Simulation summary

formula, case, method, remark, "solute binding energy at the most stable site relative to a substitutional site in bulk Cu, negative if bound [eV]"
Zn-doped Σ19(331)[1-10] symmetric tilt GB of fcc Cu, one solute atom per 1.11 nm², GGA-PBEsol, the same calculation in r2SCAN missed its lab check, -0.08